{"compound": "KVBr₃", "space_group": "P6₃/mmc", "method": "r2SCAN linear response, mean field", "linear-response MFA antiferromagnetic transition temperature T_N [K]": 453}
{"compound": "Ba3FeOsO7", "space_group": "I4mm", "system": "transition: Néel", "method": "r2SCAN linear response, mean field", "linear-response MFA antiferromagnetic transition temperature T_N [K]": 783}